Y₂NiZn₂ [#12] by r2SCAN => mean Bader charge (Y) 1.55 e, mean Bader charge (Ni) -1.21 e, mean Bader charge (Zn) -0.94 e
TaWSe₄ [#187] by r²SCAN+rVV10 => unscreened plasma energy of free electrons 1.73 eV, least unscreened plasma energy over polarisations 0.64 eV, lowest plasmon 21.44 eV, interband onset 1.08 eV, sunlight absorbed by an opaque piece 67 %, daylight through a 10 nm film 51 %
C₁₄H₈Br₂S₂ [#15] by HSE06 => calculated band gap 3.74 eV
Ni₂PtAl [#119] by r2SCAN => log moment slope with log volume 1.90, hydrostatic bulk modulus 209 GPa
Sr₂GaCmO₅ [#69] by r2SCAN => electrons per atom (filled shells, Ga 4s) 0.5, band centre from the valence band top (filled shells, Ga 4s) -5.93 eV, electrons per atom (filled shells, Ga 4p) 0.8, band centre from the valence band top (filled shells, Ga 4p) -3.84 eV, electrons per atom (filled shells, Cm 6d) 1.2, band centre from the valence band top (filled shells, Cm 6d) -2.75 eV
Na₄CaGe₂Se₆ [#5] by r²SCAN+rVV10 => distance to the next valence band 0.10 eV
Zn₄SeS₃ [#215] by r2SCAN => field gradient Vzz (Zn) 0.40 ×10²¹ V/m², field gradient's asymmetry (Zn) 0.00, quadrupole coupling size (Zn) 1.19 MHz, highest NQR line (Zn) 0.358 MHz, field gradient Vzz (Se) 0.00 ×10²¹ V/m², field gradient Vzz (S) 1.50 ×10²¹ V/m²
CdIn₂UCl₈ [#10] by HSE06 => sizes of the largest moments within atomic spheres (U) 1.87 μB
Ba₄FeNbO₈ [#14] by r²SCAN+U => energy above hull 0.0 meV/atom, density 5.81 g/cm³
FeBrCl [Cmc21] by r²SCAN+U+rVV10 => hole density of states mass 9.7 m_e, effective density of valence states at 300 K 7.6e+20 per cm³, distance to the next valence band of its spin 0.02 eV
Rh₄Ge₃Si [#6] by r2SCAN => interband ε2 (3 eV) 16, interband ε2 (5 eV) 12
NaPbScCl₆ [#163] by HSE06 => calculated least direct gap 5.02 eV, calculated band gap with spin-orbit coupling 4.70 eV, calculated least direct gap with spin-orbit coupling 4.70 eV